bixbyite indium oxide (Ia3̄, No. 206), nearest-neighbor Sn_In–C_O pair, charge 0, spin 1/2, on the In site with 6 O at a mean 2.18 Å, about C1 symmetry, nucleus: In with 5 O at 2.12 to 2.29 Å and 1 C at 2.40 Å, 2.4 Å from the atom with the most spin by HSE → e²Qq/h of ¹¹⁵In 148 MHz, EFG asymmetry parameter η 0.66, ∫(ρ↑ − ρ↓) dV over the atom's Voronoi cell 0.066 electrons, spin-up minus spin-down s occupation in the atom's PAW sphere 0.018 electrons, atomic p spin population ρ_p (PAW sphere) 0.029 electrons, d-projected spin magnetization within the atom's PAW sphere 0.019 electrons